First-principles data

TaMoRu3Ir3 [P-6m2, #187]; BLYP (remark: doubtful: it includes the strain energy of another functional's geometry); formation enthalpy -0.31 eV atom⁻¹